Calculated properties

Task: estimate the ωB97M-V/SMD//B3LYP-D4 result for the third transition state in the aqueous cleavage of the Ge-Ge bond of Ge(OH)2F-GeH3 (a cluster model of germanium) by HF2⁻ (3 further explicit waters, etchant at 1 mol/L, associative path; at this point: Ge-Ge breaks).
Answer: Ge-Ge Wiberg bond order (bond to the leaving group) 0.09, intrinsic atomic orbital charge on the central Ge 1.84 e and intrinsic atomic orbital charge on the leaving Ge -0.37 e

Q: What does HSE06 ΔSCF on r2SCAN geometries give for a Li_{Mg}-V_{O} pair in periclase (MgO) (charge -1, atom: Mg with 5 O at 2.11 to 2.12 Å, 2.1 Å from the defect) (remark: such values missed their lab check, which had only other elements; the frozen core may make Mg's shifts 10 to 20% too large)?
A: The core-level Mg 2p binding-energy shift (relative to the perfect crystal) is -0.81 eV.

Q: What does r2SCAN-D4/SMD//B3LYP-D4 give for H3O⁺-promoted hydrolysis in water of the Zr-O bond in ZrF3-OSi(OH)3, a cluster model of zirconium silicate (microsolvated by 3 additional H2O, c(etchant) = 1 mol/L, bond hydrolysis) (remark: this method missed its lab check; B3LYP-D4 and ωB97M-V disagree, so the saddle may be misplaced; the metal has fewer neighbors than in many solids, so may react far more easily than its film; the metal may hold too few waters; ωB97M-V's barriers on metals are below measured ones; forms with a further bridge, which can be much lower, were left out)?
A: The Gibbs energy barrier at 25 °C (largest rise from the reactants or any minimum reached first) is 13.4 kJ/mol and the log10 of the Eyring rate per bond in s⁻¹ (25 °C, 1 mol/L of etchant) is 10.5.

Task: estimate the RPBE//rev-vdW-DF2 result for Cl/NiAl(100) adlayer system with atomic Cl on the Al termination (periodic surface cell of 1.0 square nanometres) (remark: not checked against measurements).
Answer: mean formation energy per adsorbate (10.0 per nm², against Cl2(g)) -2.09 eV and mean formation energy per adsorbate (12.1 per nm², against Cl2(g)) -1.66 eV

Task: estimate the r2SCAN+rVV10 result for the band of the bend of OH bonded to Hf and La (mixed with the bend of OH bonded to three La; one mode per cell) at the reacting site after the step O-HfCl3* + H2O → O-HfCl2(OH)* + HCl (earlier: HfCl4 binds at O-H and loses Cl as HCl) on hexagonal La2O3(0001) hydroxylated to 10.0 OH groups per nm² (slab model with a cell area of 1.2 nm²) (remark: such values missed their lab check in r2SCAN+rVV10; one of several forms of this termination; the product may have lower forms; less sure, as it couples to atoms that were held).
Answer: harmonic wavenumber 641 cm-1 and harmonic wavenumber with D in place of H 468 cm-1

Task: estimate the PBEsol on HSE06 geometries result for Re_{Al} in corundum (Al2O3) (charge -1, spin 1/2, about C1 symmetry, nucleus: Al with 6 O at 1.81 to 1.98 Å, 3.47 Å from the atom with the most spin) (remark: the isotropic part lacks core polarization).
Answer: isotropic ²⁷Al hyperfine coupling a 15.4 MHz and axial ²⁷Al hyperfine coupling b (A∥ = a + 2b) 1.05 MHz

Q: What does LAK on r2SCAN geometries give for an O atom (bonded to 1 Ga and 2 Zn; 3.42 Å from the defect) at interstitial H (charge -1; as a hydroxyl; nearest metals Ga at 2.5 Å, Ga at 2.8 Å, Ga at 2.8 Å, Ga at 2.8 Å and Zn at 3.2 Å) in amorphous Ga-Zn oxide (Ga:Zn = 5:1) (remark: such values missed their lab check; a learned potential made the glass; metals trap two of the electrons)?
A: The quadrupole coupling C_Q of ¹⁷O is 4.95 MHz.

Task: estimate the hybrid DFT (HSE06) result for O on C's site next to interstitial H in 4H-SiC in P63mc (on the hexagonal site of C, net spin 0 μB at charge +3 and 1 μB at charge +2) (remark: one charge is never the lowest (negative U); the pair isn't bound at some charges; one vibration describes it poorly; such values missed their lab check).
Answer: Huang Rhys factor (charge +3, from the geometry of charge +2) 17, effective phonon energy (charge +3, along the +3/+2 configuration coordinate) 52 meV, Huang Rhys factor (charge +2, from the geometry of charge +3) 13, effective phonon energy (charge +2, along the +3/+2 configuration coordinate) 48 meV and emission width at 0 K (hole capture at charge +2) 0.34 eV

Q: What does harmonic transition-state theory on optB88-vdW//rev-vdW-DF2 give for the reaction Mo(HBr)NBr2* → MoNBr2* + HBr* on Mo/N-terminated β-Mo2N(001) (remark: the same calculation in rev-vdW-DF2 missed its lab check on barriers; the saddle has no imaginary mode on a rigid slab)?
A: The log10 of the backward rate constant in s⁻¹ (300 °C, per site at unit coverages) is 11.4.

Q: What does binary-encounter-Bethe (BEB) theory on Hartree-Fock orbitals with an ωB97M-V threshold give for gaseous Ga(vinyl)3 (name: trivinylgallium) (remark: this method missed its lab check)?
A: The peak total electron-impact ionization cross section is 17.9 Å².

Q: What does hybrid DFT (HSE06) give for a Zn_{Si}-Co_{i} pair in diamond cubic Si (lowest-energy configuration for each charge state) (remark: the spin is unsure)?
A: The transition level above the valence band top at a hydrostatic volume change of -1.5% (+1/0) is 0.083 eV, the transition level above the valence band top at a hydrostatic volume change of +1.5% (+1/0) is 0.096 eV and the transition level above the valence band top at +1% strain under uniaxial stress along [110] in the most favourable orientation (+1/0) is 0.064 eV.

Q: What does RPBE on rescaled r2SCAN geometries give for an isolated 2.84 nm thick (10-10) slab of trigonal Ni2Al3 in P-3m1 (25-layer slab, Al-terminated on both sides) (remark: this method missed its lab check on elements' work functions)?
A: The work function is 3.91 eV.

Q: What does HSE06-D3//r2SCAN+rVV10 give for HBr adsorbed on fluorinated wurtzite ZnO(0001), with 5.6 bridging F per nm² (coverage 0.92 per nm², reacted: split into Br (on Zn) and H (on O), 1 Br-H bond opened) (remark: not checked against measurements; the slab has an unscreened polarization field)?
A: The reactive adsorption energy from the gas (negative if exothermic) is -1.70 eV.

Task: estimate the hybrid DFT (HSE06) result for a Si₂Ge-back-bonded Ge dangling bond near the interface of SiO2 with strain-free Si0.5Ge0.5(001) (0.5 Å into the Si0.5Ge0.5 from interface 2, total charge 0, reaction: Ge• + H2 → Ge-H + H) (remark: one path at one site in one model; this method missed its lab check).
Answer: reaction energy from separated reactants to separated products 1.36 eV

Q: What does DFT (r2SCAN) give for Bi_{Y} in cubic Y2O3 (charge +2, on the Y site with 6 O at 2.28 Å, atom: Bi with 6 O at 2.14 Å, part of the defect)?
A: The Bader charge of Bi (ground state) is 2.50 e.

Q: What does harmonic transition-state theory on rev-vdW-DF2 give for the reaction Si3H8* → SiH3SiH2* + SiH3* on Si-terminated tetragonal MoSi2(112) precovered with 1.8 C6H6 per nm² (1.65 nm² cell) (remark: this method missed its lab check on clean surfaces' barriers; only an estimate, as no saddle converged)?
A: The log10 of the forward rate constant in s⁻¹ (200 °C) is 2.8, the log10 of the forward rate constant in s⁻¹ (300 °C) is 4.3, the log10 of the forward rate constant in s⁻¹ (400 °C) is 5.3 and the log10 of the reaction probability per collision from the gas (300 °C, if the layer doesn't block it) is -6.3.

Q: What does LAK ΔSCF on r2SCAN geometries give for the nearest metal to an H on metal at an O vacancy holding one H (charge -1; with two electrons trapped on metals) in amorphous InGaZnO4 (remark: not checked against measurements; a learned potential made the glass; without the cell's charged background, about 0.2 eV higher per unit of positive charge; most sites may ionize in a larger cell; some sites aren't minima in HSE06; some sites include a lasting rearrangement of the glass; most sites are probably less stable than at charge +1)?
A: The core-level Ga 2p binding-energy shift (relative to its element's mean in the defect-free film, mean over 24 sites where that is Ga) is -0.20 eV, the core-level Ga 2p binding-energy shift (relative to its element's mean in the defect-free film, lowest of 24 sites where that is Ga) is -0.67 eV, the core-level Ga 2p binding-energy shift (relative to its element's mean in the defect-free film, highest of 24 sites where that is Ga) is 0.26 eV, the core-level Ga 2p binding-energy shift (relative to its element's mean in the defect-free film, mean over the 13 sites where it's bonded to 3 O and 1 H) is -0.17 eV and the core-level Ga 2p binding-energy shift (relative to its element's mean in the defect-free film, mean over the 10 sites where it's bonded to 4 O and 1 H) is -0.21 eV.

Q: What does HSE06-D3(BJ)//r2SCAN+rVV10 give for the reaction Ca(NMe2)2* → Ca vacancy + Ca(NMe2)2(g) at a top Ca atom (originally bonded to 7 F) on CaF2 (111) surface (in-plane supercell area: 1.52 nm2) (remark: not checked against measurements; a state may be metastable)?
A: The desorption energy of the etch product is 5.56 eV.

Q: What does ωB97M-V/SMD//B3LYP-D4 with 12 explicit outer waters give for aqueous [ReO3(C6H5O2)(H2O)] (octahedral, singlet, ligand bound by 1 phenolic O and 1 phenolic OH, protonated at coordinated phenolic O; ligand, in any protonation state: catecholate) (remark: a species often fell apart among outer waters)?
A: The total intrinsic atomic orbital charge on the outer waters is 0.27 e.

Task: estimate the ωB97M-V//ωB97X-D3(BJ) result for the gas-phase dissociation YCl2(NHtBu) → YCl2 + NHtBu (remark: not checked against measurements).
Answer: bond dissociation energy at 0 K 4.15 eV

Q: What does r2SCAN-D4/SMD//B3LYP-D4 give for the aqueous cleavage of the Si-P bond of Si(OH)3-PH2 (a cluster model of phosphorus-doped silicon) by HF (3 further explicit waters, etchant at 1 mol/L, an alternative to the lowest path found, direct path with no adduct) (remark: this method missed its lab check)?
A: The Gibbs energy barrier at 25 °C (largest rise from the reactants or any minimum reached first) is 53.3 kJ/mol.

Task: estimate the TASK on r2SCAN geometries result for CdTe (F-43m) with I on 1.56% of the Te sites (2.3×10²⁰ cm⁻³) (periodic array of neutral dopants, at the undoped r2SCAN+rVV10 lattice, no spin-orbit coupling) (remark: the same calculation in HSE06 missed its lab check).
Answer: computed change in the band gap on doping (between the host-like band edges) -0.015 eV

Q: What does r2SCAN+rVV10 give for the reaction As-Se + HF → As-F + H-Se of one molecule with one As-Se bond in a-As2Se3 (after reaction at a typical 2.4 Å bond between the As under attack (3 Se neighbors) and the leaving Se (2 As neighbors, bond angle 106°)) (remark: a learned potential made the glass)?
A: The distance from the attacked As to the leaving Se is 3.95 Å, the distance from the attacked As to the molecule's F is 1.78 Å, the distance from the molecule's F to the transferred H is 4.40 Å and the distance from the leaving Se to the transferred H is 1.48 Å.

Task: estimate the RPBE//r2SCAN+rVV10 result for the removal of one surface atom as AlI(g) on initially clean Al(111) after adsorption of 7.3 I atoms per nm² (in-plane supercell area: 0.83 nm2) (remark: not checked against measurements; a rebuilt layer, which a real surface needn't reach; an upper bound).
Answer: removal energy (at the easiest site found, with any ligands taken from the surface) 2.15 eV